{"formula": "BiSbSe3", "case": "sheet, biaxially strained in plane by +3%", "xc": "HSEsol", "theoretical Eg (direct) [eV]": 1.068}
{"formula": "Co2RhNiP2", "sg": "P-62m", "case": "at 10 gigapascals", "xc": "vdW-DF-cx", "magnetization M [μB/atom]": 0.0}